Calculated properties

DFT-r2SCAN predicts that In segregated at the SiO2/Si(110) interface on the Si site, graded interface model (at a coverage of 1.59 × 10¹⁴ atoms cm⁻²) (remark: includes band bending; an idealized interface; this method failed its lab check) has a potential step from the dopant (rise of SiO2's bands against Si's) of 0.19 eV.